RPBE run on ZnSe finished: computed energy band gap = 1.38 eV; vs lab value: band gap = 2.67 eV (300 K, direct)
r²SCAN run on MnFePt [I4mm] finished: computed energy band gap = 0.00 eV
PBE0@PBE run on ordered HfSe1.5S0.5, sheet, uniaxially strained by +0.8% along a shortest lattice vector finished: computed energy band gap = 2.01 eV
GW (G0W0 from LDA) run on ordered MgTe0.5S0.5 [P4/mmm] finished: computed energy band gap = 2.00 eV
GW (G0W0 from PBE) run on rutile SnO2 [P42/mnm] finished: computed energy band gap = 2.40 eV; vs lab value: band gap = 3.7 eV (rutile, 0 K)
GW (G0W0 from PBEsol) run on wurtzite GaN [P63mc], +1.2% uniaxial strain along [1-100] finished: computed energy band gap = 3.00 eV; vs lab value: unstrained GaN (wurtzite, P63mc): band gap = 3.42 eV
HSE06@PBE run on Zn2SSe [R3m] finished: computed energy band gap = 2.59 eV
r²SCAN run on Mg2CdZnSe4 [P4/mmm], (110) plane strained biaxially by -0.75% finished: computed energy band gap = 0.00 eV
mBJ run on SiGe [R-3m], +3% uniaxial strain along [11-20] finished: computed energy band gap = 0.69 eV; vs lab value: Si0.5Ge0.5 (alloy, amorphous): optical gap = 1.45 eV (film, hydrogenated a-Si,Ge:H, about 50 at.% Ge, glow discharge, Tauc plot)
SCAN run on GeTaVS6, sheet, uniaxially strained in-plane by +1.5%, normal to a shortest lattice vector finished: computed energy band gap = 0.23 eV
GGA-PBEsol run on stannite Ag2ZnSnS4 (remark: doubtful: the gap is so narrow that the bands may be crossed or inverted) finished: computed energy band gap = 0.09 eV
GGA-PBEsol run on rocksalt CuCl finished: computed energy band gap = 0.41 eV; vs lab value: CuCl (zincblende, F-43m): band gap = 3.4 eV
LDA run on ordered Sn0.5Ge0.5Se [Pm], sheared by +3.6% between the [001] and [010] axes finished: computed energy band gap = 0.00 eV
GGA-PBE run on phenacite-type Ge3N4, (0001) plane strained biaxially by +3% finished: computed energy band gap = 1.42 eV
GGA-PBE run on Y2MnFeO6 [Fm-3m] finished: computed energy band gap = 0.00 eV
GGA-PBEsol run on AgCrSeTe [R3m], +3% biaxial strain in the (0001) plane (remark: doubtful: the gap is so narrow that the bands may be crossed or inverted) finished: computed energy band gap = 0.03 eV
HSE06@PBE run on ordered Sn1.5Ge1.5N4 [Pm], (001) plane strained biaxially by +3% finished: computed energy band gap = 1.93 eV
LDA run on Sn3Ge2SiN8 [Pm] finished: computed energy band gap = 1.03 eV
GGA-PBE run on ordered Sn0.5Ge0.5 [Fmmm] finished: computed energy band gap = 0.00 eV
PBEsol0 run on Ga6AlSb2As5 [Cm] finished: computed energy band gap = 1.29 eV
r²SCAN run on La2ScGaO6 [Fm-3m] finished: computed energy band gap = 3.58 eV
GW (G0W0 from PBE) run on NaSb2NbO6 [P4mm] finished: computed energy band gap = 1.30 eV
optB88-vdW run on BiSbSe3 [P21/m] (remark: doubtful: the gap is so narrow that the bands may be crossed or inverted) finished: computed energy band gap = 0.13 eV
HSE06@PBE run on CSi2O6 [C222] finished: computed energy band gap = 7.82 eV